Computed values

We ran HISS on O_i near the SiO2/4H-SiC interface on the polar c-plane faces (0.7 Å into the amorphous SiO2 from interface 1, the Si face, (0001), of 4H-SiC against SiO2, bonded to 1 C + 1 Si at charge +2, bonded to 1 Si at charge -2) (remark: one site in one model; one charge is only metastable; the same calculation in HSE06 missed its lab check) and found that its thermodynamic transition level ε(0/-1) relative to the 4H-SiC valence band maximum is 4.26 eV, its thermodynamic transition level ε(0/-2) relative to the 4H-SiC valence band maximum is 4.04 eV and its thermodynamic transition level ε(-1/-2) relative to the 4H-SiC valence band maximum is 3.83 eV.